Calculated properties

intermetallic Sc3Cu (space group #62), (100)-oriented surface, 9.2-Å-thick slab
functional: r²SCAN+D3(BJ)-ATM
surface energy per unit area: 1.55 J/m²

intermetallic Pt2Cu3 (space group #84)
functional: MEAM (force field)
volume per atom: 13.2 Å³ per atom

Y3ScO6 (space group Cmc21), neutral Y-on-Sc antisite, 40-atom cell
functional: HSE06
computed maximum gap around the Fermi energy: 5.482 eV
computed E_gap (HOMO-LUMO): 5.482 eV

intermetallic Nb6IrSn (space group #200), Ga atom occupying a Sn lattice site, 1 of 4 replaced
functional: LAK
density of electronic states g(E) within roughly 0.4 eV on either side of the Fermi level: 0.901 states/eV per atom

CdIn4As4Se (space group #160), Ge atom occupying an As lattice site (site 1 of 4), 1 of 16 replaced
functional: vdW-DF2
remark: doubtful: it includes the strain energy of another functional's geometry
energy of substitution: 1.00 eV

aluminum gallium boride AlGaB4 (space group #71)
functional: HSE06
density of electronic states g(E) within roughly 0.4 eV on either side of the Fermi level: 0.119 states/eV per atom

BaRh2In5 (space group Immm)
functional: r2SCAN
computed Eg: 0.00 eV

intermetallic LaGa2Al2 (space group #139), Lu atom occupying a La lattice site, 1 of 9 replaced
functional: TM
remark: doubtful: it includes the strain energy of another functional's geometry
energy of substitution: 1.16 eV

CaFAt (space group #129), two-dimensional crystal, 1-layer
functional: LDA
computed Eg: 3.21 eV

intermetallic Ca4Ag2InGa (space group #166)
functional: PET-MAD-S 1.6 (machine-learned potential)
Hill shear modulus: 19.71 GPa
Hill-averaged Young's modulus: 51.68 GPa
elastic modulus C11: 81.83 GPa
elastic modulus C12: 32.64 GPa
elastic modulus C13: 22.40 GPa
elastic modulus C33: 92.22 GPa

CdZn4Se4Te (space group #160), (11-20)-oriented surface, 4.1-Å-thick slab
functional: HISS+SOC
computed Eg: 3.51 eV

vanadium palladium nickel germanide VPd2NiGe2 (space group #11)
functional: r2SCAN
shortest interatomic distance: 2.366 Å